Computed values

titanium vanadium oxide (TiVO₄) (space group P4̄2₁m) by vdW-DF-cx (remark: doubtful: it includes the strain energy of another functional's geometry) -> enthalpy of formation -3.0 eV per atom
AgCl₆InRb₂ double perovskite (space group Fm3̄m) by revPBE+D3(BJ) -> enthalpy of formation -1.5 eV per atom
CaMg2P2O8 (space group R3m) by GGA-PBE -> enthalpy of formation -2.5 eV per atom
Mo2ReS5Se (space group Cm) by MACE-MPA-0 (machine-learned potential) (remark: doubtful: it includes the strain energy of another functional's geometry) -> enthalpy of formation -0.6 eV per atom